Simulation summary

With PET-OMat-S (machine-learned potential), we obtain for BaSr3Sb4H4 (P1) a bulk modulus of 30 GPa.
Calculations on cubic ScHfRhCo (F-43m) with DFT (r2SCAN) yield a formation energy of -0.70 eV/atom.
With rev-vdW-DF2, we obtain for a scandium dopant on a barium site in rhombohedral Ba2LaTaO6 (R-3) (1 in 8) a net spin moment of the cell of 0.998 μB and a largest spin moment on one atom of 0.389 μB.
Calculations on rhombohedral ordered Ga0.4Al0.6 (R-3m) with PET-OMat-S (machine-learned potential) yield a volume of 17.3 Å³/atom.